Calculated properties

* IrSi (Pnma), Ru on Si's site, rich limits set by the pure elements or spontaneous vacancies, ignoring other compounds: r²SCAN (remark: not checked against measurements) defect formation energy of dissolved Ru, Ir-rich chemical potentials, bulk Ru reference 2.15 eV, defect formation energy of dissolved Ru, Si-rich chemical potentials, bulk Ru reference 3.61 eV
* adsorbed Cl₂ on a bare monoclinic HfO₂ (001) surface, molecularly adsorbed at 0.95 per nm²: r²SCAN+rVV10 (remark: not checked against measurements; partly dissociated, with a bond stretched by over 18%; the surface is metastable, as it has a lower form; at best metastable, as a reacted form is lower in r2SCAN+rVV10; a bond of the surface opens) E_slab+ads − E_slab − E_ads,free -1.01 eV
* elementary step *SiH₂Cl → *SiH₂ + *Cl over Sc/Si-terminated ScSi(010) (lattice parameters ordered c < a < b): rev-vdW-DF2 (remark: not checked against measurements) Δ_rE for separately adsorbed species -1.11 eV
* hafnium zirconate (Pc), Mg_Hf-Hᵢ associate, total magnetic moment 0 μB for q = +1 and 1 μB for q = 0: HISS (remark: one charge is never the lowest (negative U); one vibration describes it poorly; from an extrapolated curve; such values missed their lab check) Huang–Rhys factor on the q = +1 potential energy surface, starting from the q = 0 structure 47, Huang–Rhys factor on the q = 0 potential energy surface, starting from the q = +1 structure 130
* clean NiSi(010) surface (indexed in Pnma with b as the shortest axis), C atom (bonded to 3 H and N) of intact adsorbed MeNH2, adsorbate coverage of 0.89 per nm²: r²SCAN ΔSCF on r²SCAN+rVV10 geometries (remark: its lab check passed, but had no case like this; the thin slab distorts; the surface is metastable, as it has a lower form) C 1s core-level binding energy relative to E_F (calibrated against one experimental peak) 286.75 eV
* magnesium monoxide, C_O, total magnetic moment 2 μB for q = 0 and 1 μB for q = -1: HSE (remark: such values missed their lab check) full width at half maximum of the emission band at 0 K for electron capture at charge 0 0.68 eV
* bare β-Ga₂O₃(010), ordered monolayer of the amine C4H11N (R-NH2 → RNH2*, R = butyl), 4.37 molecules/nm², 3 per cell: rev-vdW-DF2 (remark: this kind of calculation missed its lab check; includes a rearrangement of the surface) monolayer thickness (top atom of the uncoated surface to top atom of the molecules, excluding H) 5.2 angstrom
* vapor-phase oxidative addition (OA) step Rh(CH₂CHCH₂)(CO)₂ + CH₃OH → RhH(CH₂CHCH₂)(CH₃O)(CO)₂: ωB97X-D3(BJ) Hirshfeld partial charge on the Rh atom of the first reactant 0.16 e, reacting O-H bond distance in reactant 2 0.96 angstrom, Mayer bond order of the reacting O-H bond in the second reactant 0.98, Hirshfeld partial charge on the O atom of the second reactant -0.26 e
* amorphous HfO₂/amorphous Al₂O₃ heterostructure, O atom (bonded to 3 Hf at 2.04 to 2.16 Å; 5.1 Å from the defect's centre; 5.8 Å into the amorphous HfO2 from the other interface) at an O vacancy (charge -2; spin moment 2 μB; 5.1 Å into the amorphous HfO2 from the interface) in a stack: PBEsol ΔSCF on HSE06 geometries (remark: atoms' shifts narrowly missed their lab check; one small model of the interface; the mean of any spin-split line; includes a wider rearrangement of the stack) E_B(O 1s, with defect) − E_B(O 1s, same atom without defect) -0.31 eV
* gaseous C12H28GeN2S2Se (SMILES CN(C)CC(C)(C)[S][Ge]1([Se-])[S]C(C)(C)C[N+]1(C)C), from the crystal with space group P21/c, 4 formula units per primitive cell: rev-vdW-DF2 permanent electric dipole moment (μ) 3.39 D, mean distance between bonded germanium and selenium atoms 2.257 angstrom, mean distance between bonded germanium and sulfur atoms 2.275 angstrom, mean distance between bonded germanium and nitrogen atoms 2.315 angstrom
* Co_Ni substitutional defect at the coincidence-site interface of NiAl(110) and cubic (3C) SiC(111) with Si termination, 1 solute per 1.16 nm², 10:14 surface unit cell match, twist angle 10.9°, SiC strain 1.4% and -0.6%: GGA-PBEsol (remark: not checked against measurements; an idealized interface, with no sites tried inside the SiC) lowest segregation energy, referenced to a substitutional site in bulk NiAl (negative values favour segregation) -0.17 eV
* polar-oriented GaN with SiO₂ overlayers, O vacancy with added F (charge 0; spin moment 1 μB; 1.0 Å into the amorphous SiO2 from the interface at the Ga face (0001) of GaN; nearest its centre are F at 0.0 Å, Si at 1.7 Å and Ga at 2.1 Å) in a stack: PBEsol on HSE06 geometries (remark: atoms' shifts narrowly missed their lab check; one small model of the interface) defect-induced O 1s BE shift in the initial-state approximation (one atom, 3.6 Å from the defect center) 0.17 eV, defect-induced O 1s BE shift in the initial-state approximation (one atom, 3.7 Å from the defect center) 0.09 eV, defect-induced N 1s BE shift in the initial-state approximation (one atom, 3.7 Å from the defect center) -0.21 eV